Task: estimate the r2SCAN-D4//ωB97X-D3(BJ) result for the gas-phase oxidative addition of HF to Rh(acac) to give RhH(acac)F (acac: acetylacetonate) (remark: the same calculation in ωB97M-V missed its lab check on transition metals' reaction enthalpies; a ground state's spin is unsure).
Answer: H(products) − H(reactants) at 298 K -137.9 kJ/mol

Q: What does LAK on r2SCAN geometries give for a Ga atom (bonded to 4 O; to 5 O without the defect; 2.20 Å from the defect) at an O vacancy holding one H (charge +1; as H on metal; the missing O was bonded to 3 Ga; nearest metals Ga at 2.0 Å, Ga at 2.0 Å, Ga at 2.2 Å, Ga at 3.1 Å and Ga at 3.3 Å) in amorphous Ga2O3 (remark: such values missed their lab check; a learned potential made the glass)?
A: The ⁷¹Ga quadrupolar coupling constant C_Q is 22.4 MHz.

Task: estimate the r2SCAN+rVV10 result for the band of the Si-O stretch of OH bonded to Si (one mode per cell) at the reacting site after the step O-H* + Hf(NEt2)4 → O-Hf(NEt2)3* + HNEt2 on α-cristobalite SiO2(101) with a single-silanol density of 4.9 nm⁻² (cell covering 1.6 square nanometres) (remark: not checked against measurements; the product may have lower forms).
Answer: out-of-plane IR intensity per cell 58 km/mol

Q: What does GGA-PBEsol give for a monolayer of SnS-type SiGeTe2 whose upper sublayer holds Si and Te and whose lower sublayer holds Ge and Te (geometry optimization started from a polar phase) (remark: not checked against measurements; another form is lower than the polar one)?
A: The unit-cell length along the armchair direction is 4.208 Å, the zigzag lattice constant is 4.121 Å, the height difference h between the uppermost and lowermost atomic planes is 2.97 Å, the armchair-axis polar displacement δ of the metal atoms is 0.218 Å, the in-plane 2D electric polarization is 323 pC/m and the vacuum-to-vacuum electrostatic potential step (top minus bottom) is -0.156 V.

Q: What does r²SCAN give for an O atom (bonded to 3 Ga; 2.80 Å from the defect) at an O vacancy holding two H (charge +2; as one H on metal and a hydroxyl; the missing O was bonded to 3 Ga; nearest metals Ga at 1.8 Å, Ga at 2.0 Å, Ga at 2.2 Å, Ga at 3.1 Å and Zn at 3.6 Å) in amorphous Ga-Zn-O with Ga:Zn = 5:1 (remark: such values missed their lab check; a learned potential made the glass)?
A: The ¹⁷O quadrupole coupling constant (C_Q) is 5.45 MHz and the quadrupolar asymmetry parameter ηQ is 0.35.

Task: estimate the LAK on r2SCAN geometries result for the nearest metal to an H on metal at an O vacancy holding one H (charge +1) in amorphous multicomponent oxide with In, Ga and Zn cations in a mole ratio of 1:2:1 (remark: such values missed their lab check; a learned potential made the glass; some sites include a lasting rearrangement of the glass).
Answer: maximum absolute ⁷¹Ga quadrupolar coupling constant C_Q among 18 sites where that atom is Ga 32.4 MHz, standard deviation (1σ) of the magnitude of the ⁷¹Ga quadrupolar coupling constant C_Q over 18 sites where that atom is Ga 8.3 MHz, mean magnitude of the ⁷¹Ga quadrupole coupling constant C_Q over the 15 sites bonded to 3 O and 1 H 21.3 MHz and mean magnitude of the ⁷¹Ga quadrupole coupling constant C_Q over the 3 sites bonded to 4 O and 1 H 18.4 MHz

Q: What does RPBE//rev-vdW-DF2 give for adsorbed Al(C2H5)3 on the Al-terminated ZrAl3(110) slab in the D0₂₃ structure (remark: the same calculation in rev-vdW-DF2 missed its lab check; some starts fell apart, so it may be short-lived)?
A: The adsorption energy, with more negative values meaning stronger binding is -0.04 eV and the ΔEf (vs. Al(s), CH4(g), H2(g)) is 4.92 eV.

Q: What does r²SCAN give for a free-standing 1.1 nm thick (100) film of CuAl2 (space group I4/mcm) (11 atomic layers, both faces Al-terminated and cut 1.09 Å above the next Al layer, with 3.5 N atoms/nm² adsorbed in an ordered layer on the top face, 300 K, current along [010]) (remark: not checked against measurements; partly reconstructed from the ideal cut)?
A: The Sharvin conductance per unit width is 8.76 G₀/nm, the ballistic conductance per unit cross-sectional area is 0.617 ×10¹⁵ S/m², the ballistic conductance per area normalized to the bulk value is 0.665, the conductivity ratio σ/σ_bulk assuming equal, constant relaxation times is 0.371 and the ballistic conductance relative to the clean film along the same crystal direction is 0.752.

Q: What does RPBE give for diffusion of the pair of substitutional C and a vacancy on Si sites along the coincidence interface of C54 TiSi2(001) with Si-terminated 3C-SiC(111) (surface meshes matched 3:7, azimuthal rotation 10.7°, epitaxial strains in SiC of 1.6% and 1%, Miller indices for a < b < c) (remark: the same calculation in r2SCAN missed its lab check; an idealized interface)?
A: The migration energy barrier in the [110] direction is 2.05 eV, the migration energy in the plane, orthogonal to [110] is 2.05 eV, the lowest-direction migration energy relative to bulk is 0.94 eV and the migration barrier in the easiest direction minus the bulk's, plus the segregation energy is -2.01 eV.

Q: What does PBE0-D3(BJ) on r2SCAN+rVV10 geometries give for the reaction Si-C + H2S → Si-SH + H-C of one molecule with one Si-C bond in organosilicate glass (SiCOH) with 25% of its bridges as Si-CH2-Si (Si32C16O48H32 model) (representative scissile bond of 1.84 Å, attacked Si center bearing 3 O and 1 C, departing C bearing 2 H and 2 Si, angled 110°, 110° and 110° from that bond) (remark: barely checked against measurements; the glass is a bond-switching model; other bonds change too; probably about 0.2 eV too low, to judge by coupled cluster on molecules)?
A: The barrier height ΔE‡ relative to the infinitely separated molecule and glass is 2.62 eV and the activation barrier ΔE‡ referenced to the molecule's most stable precursor state at the bond is 3.13 eV.

Q: What does rev-vdW-DF2 give for the dissociation step *CCCHCHCC → *CCHCHCC + *C on the (100) facet of Rh (remark: not checked against measurements)?
A: The reaction energy for separately adsorbed reactants and products is -0.12 eV.

Task: estimate the HSE06 on r2SCAN geometries result for a Zn atom (bonded to 4 O at 1.91 to 2.01 Å) (the lower in coupling of 2 such) in amorphous In-Zn-O with In:Zn = 1:5 (sample 3, generated by quenching, no defect introduced) (remark: such values missed their lab check; a learned potential made the glass).
Answer: zinc-67 quadrupolar coupling C_Q 17.7 MHz

Q: What does RPBE on rescaled r2SCAN geometries give for a free-standing 1.65 nm thick (101) film of Pt2Si (space group I4/mmm) (15 atomic layers, both faces Pt-terminated and cut 0.82 Å above the next Si layer, 300 K, current along [010]) (remark: not checked against measurements)?
A: The Sharvin conductance per unit width with EF shifted by -0.2 eV is 9.80 G₀/nm, the Sharvin conductance per unit width with EF shifted by -0.1 eV is 9.87 G₀/nm, the Sharvin conductance per unit width with EF shifted by +0.1 eV is 9.42 G₀/nm and the Sharvin conductance per unit width with EF shifted by +0.2 eV is 9.82 G₀/nm.

Task: estimate the binary-encounter-Bethe (BEB) theory on G0W0 levels//ωB97X-D3(BJ) result for gaseous PEt (name: ethylphosphorus) (remark: not checked against measurements).
Answer: total ionisation cross section σ_ion for 10 eV electrons 0.218 Å², total ionisation cross section σ_ion for 12 eV electrons 0.826 Å², total ionisation cross section σ_ion for 15 eV electrons 2.02 Å², total ionisation cross section σ_ion for 20 eV electrons 4.36 Å², total ionisation cross section σ_ion for 30 eV electrons 7.55 Å² and total ionisation cross section σ_ion for 50 eV electrons 9.76 Å²

Q: What does DD-RSH-CAM give for Cr on Ga's site in Ga3AlP4 (space group P-43m) (an ordered alloy) (remark: less sure for a partly filled d or f shell; this method missed its lab check)?
A: The (+/0) CTL above the VBM is 0.22 eV, the (+/0) CTL below the CBM is 2.16 eV, the (0/−) CTL above the VBM is 0.82 eV and the (0/−) CTL below the CBM is 1.56 eV.

Q: What does HSE06 give for a Si-on-B substitution paired with a C-on-B substitution (SiB–CB) in boron nitride (space group F-43m) (charge +1, spin 1/2, about Cs symmetry, nucleus: B with 4 N at 1.54 to 1.57 Å, 2.32 Å from the atom with the most spin) (remark: this charge is never the stable one)?
A: The e²qQ/h for ¹¹B is 0.32 MHz, the electric field gradient asymmetry parameter is 0.67, the N↑ − N↓ in the atom's Voronoi cell is 0.019 electrons, the s-orbital spin population in the atom's PAW sphere is 0.003 electrons and the atomic p spin population ρp (PAW sphere) is 0.006 electrons.

Q: What does r²SCAN give for F-doped rutile GeO2 (P42/mnm) with 1.04% of the O sites substituted (7.5×10²⁰ cm⁻³) (neutral dopants in a periodic supercell, undoped r2SCAN lattice parameters, without SOC) (remark: the same calculation in HSE06 missed its lab check)?
A: The c-axis optical effective mass of the undoped host at the same electron density in the rigid-band approximation is 0.357 m_e and the in-plane (⊥ c) electron optical mass for the rigid-band host at equal carrier concentration is 0.447 m_e.

Q: What does GGA-PBEsol give for the band of the antisymmetric Si-C stretch of CH3 bonded to Si (mixed with the rock of CH3 bonded to Si; 2 modes per cell) at the reacting site after the step N-H* + SiMe3(NMe2) → N-SiMe3* + HNMe2 on aminated m-HfO2(001) carrying 3.8 μ2-NH2 and 3.8 μ2-OH per nm² (cell covering 1.1 square nanometres) (remark: such values missed their lab check in r2SCAN+rVV10; the product may have lower forms)?
A: The ω_harm (intensity-weighted mean) is 665 cm^-1.

Task: estimate the HSE06 (partly with r2SCAN force constants) + T-matrix and Boltzmann transport result for a Fe interstitial (Fe_i) in alpha-aluminum(III) oxide (orientation-averaged, defect charge +1, spin moment 3 μB, neglecting scattering by free electrons and holes) (remark: the same calculation in r2SCAN missed its lab check on dopants that give free carriers; the defect's scattering is probably a little low; leaves out scattering by the defect's spin or reorientation).
Answer: threshold defect concentration (10% decrease in lattice thermal conductivity κ_lat, 300 K) 2.3e+19 per cm³ and threshold defect concentration (50% decrease in lattice thermal conductivity κ_lat, 300 K) 3.6e+20 per cm³

Q: What does GGA-PBEsol give for an Ag interstitial (Ag_i) in wurtzite beryllium monoxide (space group P6_3mc) (minimum-energy geometry along the jump path) (remark: a rival form or path lies close; the supercell may bias an open shell's anisotropy; not checked against measurements)?
A: The lowest eigenvalue of the elastic dipole tensor in charge state 0 (positive for lattice expansion) is 29.3 eV, the intermediate principal elastic dipole component, charge 0 (sign convention: positive = expansive) is 29.5 eV and the P1 in the 0 charge state (elastic dipole principal values ordered P1 ≥ P2 ≥ P3, positive for dilatation of the crystal) is 39.3 eV.

Task: estimate the GGA-PBEsol result for B substituting for Si at the Σ5 (310)[001] symmetric tilt grain boundary in diamond-cubic Si (charge -1, one solute atom per 0.94 nm²) (remark: not checked against measurements; no finite-size charge correction).
Answer: solute segregation energy to the lowest-energy site from a substitutional site in bulk Si (negative if bound) -0.17 eV

Task: estimate the r²SCAN result for a Si vacancy near the Al2O3/Si(001) interface (8.6 Å into the Si from interface 2, the lower (001) face of Si against Al2O3, at a site bonded to 4 Si) (remark: one site in one model; a nearby site is lower; a lower state of another sort isn't counted; not converged with the cell's size; a broken-symmetry spin state; the same calculation in HSE06 missed its lab check).
Answer: effective electron correlation energy, U_eff, of the defect in charge state -1 0.36 eV

Q: What does LAK on r2SCAN geometries give for a Zn atom (bonded to 4 O; 3.39 Å from the defect) at an O vacancy (charge +2; the missing O was bonded to 1 In and 2 Zn; nearest metals Zn at 2.0 Å, Zn at 2.1 Å, In at 2.2 Å, Zn at 3.4 Å and Zn at 3.6 Å) in amorphous In-Zn-O with In:Zn = 1:1 (remark: such values missed their lab check; a learned potential made the glass)?
A: The zinc-67 quadrupolar coupling C_Q is -27.5 MHz.

Q: What does HSE06 give for substitutional Be paired with substitutional Al (BeC–AlC) in diamond (carbon) (most stable configuration of each charge state)?
A: The lowest eigenvalue of the elastic dipole tensor in charge state 0 (positive for lattice expansion) is 9.0 eV, the intermediate principal elastic dipole component, charge 0 (sign convention: positive = expansive) is 32.6 eV and the P1 in the 0 charge state (elastic dipole principal values ordered P1 ≥ P2 ≥ P3, positive for dilatation of the crystal) is 41.4 eV.